compound, system, functional, remark, shortest Mo(adsorbate)–Mo(surface) bond length [Å], "d(F_ads–Mo_surf), shortest [Å]", length of the longest Mo-F bond within the adsorbed species [Å]
MoF5 on Mo(110) with 3.6 preadsorbed C2H5 per nm², supercell area of 1.12 nm², rev-vdW-DF2, it may split as it lands, 2.61, 2.16, 2.07